formula	space group	system	method	remark	result
In₂SeS	R3m	conduction electrons	HSE06 with spin–orbit coupling	-	Seebeck coefficient at 900 K (doping 1e+18 per cm³) -107 μV/K; Seebeck coefficient at 900 K (doping 1e+19 per cm³) -318 μV/K; Seebeck coefficient at 900 K (doping 1e+20 per cm³) -268 μV/K; Seebeck coefficient at 900 K (doping 1e+21 per cm³) -121 μV/K
VO₂F	Pnma	conduction electrons	HSE06 with spin–orbit coupling	-	Seebeck coefficient at 900 K (doping 1e+18 per cm³) -847 μV/K; Seebeck coefficient at 900 K (doping 1e+19 per cm³) -649 μV/K; Seebeck coefficient at 900 K (doping 1e+20 per cm³) -451 μV/K; Seebeck coefficient at 900 K (doping 1e+21 per cm³) -255 μV/K
Sn2OF2	C2/m	holes	r2SCAN with spin–orbit coupling	-	Seebeck coefficient at 900 K (doping 1e+18 per cm³) 751 μV/K; Seebeck coefficient at 900 K (doping 1e+19 per cm³) 552 μV/K; Seebeck coefficient at 900 K (doping 1e+20 per cm³) 354 μV/K; Seebeck coefficient at 900 K (doping 1e+21 per cm³) 162 μV/K
Li₂PtF₆	P4₂/mnm	conduction electrons	HSE06 with spin–orbit coupling	-	Seebeck coefficient at 900 K (doping 1e+18 per cm³) -846 μV/K; Seebeck coefficient at 900 K (doping 1e+19 per cm³) -647 μV/K; Seebeck coefficient at 900 K (doping 1e+20 per cm³) -448 μV/K; Seebeck coefficient at 900 K (doping 1e+21 per cm³) -249 μV/K
GaSnF₅	C2/c	positive charge carriers (holes)	r2SCAN with spin–orbit coupling	-	Seebeck coefficient at 900 K (doping 1e+18 per cm³) 828 μV/K; Seebeck coefficient at 900 K (doping 1e+19 per cm³) 630 μV/K; Seebeck coefficient at 900 K (doping 1e+20 per cm³) 431 μV/K; Seebeck coefficient at 900 K (doping 1e+21 per cm³) 230 μV/K
Y₂CH₂	P3̄m1	positive charge carriers (holes)	r2SCAN with spin–orbit coupling	The undoped crystal's own electrons and holes change the coefficient by 10 μV/K or more up to 10²⁰ per cm³ at 300 K, up to 10²⁰ at 600 K and up to 10²⁰ at 900 K, and the second set's often at heavier doping and lower temperature too. Those values, of which some even have their sign reversed, hang on the overlap, and on giving electrons and holes the same relaxation time. r2SCAN can close a real gap. HSE06 gives these bands no gap	Seebeck coefficient at 900 K (doping 1e+18 per cm³) -45 μV/K; Seebeck coefficient at 900 K (doping 1e+19 per cm³) -44 μV/K; Seebeck coefficient at 900 K (doping 1e+20 per cm³) -33 μV/K; Seebeck coefficient at 900 K (doping 1e+21 per cm³) 26 μV/K
AgBiCr₄O₁₄	I4	conduction electrons	HSE06 with spin–orbit coupling	The electrons are so heavy that they may hop rather than move in bands, which the calculation assumes	Seebeck coefficient at 900 K (doping 1e+18 per cm³) -817 μV/K; Seebeck coefficient at 900 K (doping 1e+19 per cm³) -619 μV/K; Seebeck coefficient at 900 K (doping 1e+20 per cm³) -421 μV/K; Seebeck coefficient at 900 K (doping 1e+21 per cm³) -223 μV/K
Cs₂HgO₂	I4/mmm	conduction electrons	HSE06 with spin–orbit coupling	-	Seebeck coefficient at 900 K (doping 1e+18 per cm³) -780 μV/K; Seebeck coefficient at 900 K (doping 1e+19 per cm³) -581 μV/K; Seebeck coefficient at 900 K (doping 1e+20 per cm³) -384 μV/K; Seebeck coefficient at 900 K (doping 1e+21 per cm³) -194 μV/K
PbSb2Te4	R-3m	holes	r2SCAN with spin–orbit coupling	The undoped crystal's own electrons and holes change the coefficient by 10 μV/K or more up to 10¹⁸ per cm³ at 300 K, up to 10¹⁹ at 600 K and up to 10²⁰ at 900 K, and the second set's often at heavier doping and lower temperature too. Those values hang on the gap, and on giving electrons and holes the same relaxation time. r2SCAN usually makes a gap too narrow. HSE06 gives these bands a gap of 0.12 eV	Seebeck coefficient at 900 K (doping 1e+18 per cm³) 19 μV/K; Seebeck coefficient at 900 K (doping 1e+19 per cm³) 81 μV/K; Seebeck coefficient at 900 K (doping 1e+20 per cm³) 214 μV/K; Seebeck coefficient at 900 K (doping 1e+21 per cm³) 104 μV/K
Ca₂CdAs₂	Cmc2₁	positive charge carriers (holes)	r2SCAN with spin–orbit coupling	-	Seebeck coefficient at 900 K (doping 1e+18 per cm³) 630 μV/K; Seebeck coefficient at 900 K (doping 1e+19 per cm³) 433 μV/K; Seebeck coefficient at 900 K (doping 1e+20 per cm³) 248 μV/K; Seebeck coefficient at 900 K (doping 1e+21 per cm³) 112 μV/K
Sr2ZnGe2O7	P-421m	electrons	HSE06 with spin–orbit coupling	-	Seebeck coefficient at 900 K (doping 1e+18 per cm³) -520 μV/K; Seebeck coefficient at 900 K (doping 1e+19 per cm³) -324 μV/K; Seebeck coefficient at 900 K (doping 1e+20 per cm³) -146 μV/K
Bi₇Ta₃O₁₈	P1	positive charge carriers (holes)	r2SCAN with spin–orbit coupling	The holes are so heavy that they may hop rather than move in bands, which the calculation assumes	Seebeck coefficient at 900 K (doping 1e+18 per cm³) 721 μV/K; Seebeck coefficient at 900 K (doping 1e+19 per cm³) 523 μV/K; Seebeck coefficient at 900 K (doping 1e+20 per cm³) 324 μV/K; Seebeck coefficient at 900 K (doping 1e+21 per cm³) 120 μV/K